Simulation summary

SrH4N2 (I41/amd), (0 0 1) face, d_slab = 5.5 Å by DFT (PBEsol) -> computed minimum vertical band gap 2.143 eV
ZnSe (Pmmn), (1 0 0) face, d_slab = 6.0 Å by DFT (r2SCAN) -> computed band-gap energy 2.42 eV; vs experiment: bulk ZnSe (cubic (Td)): band gap = 2.82 eV (single crystal, direct)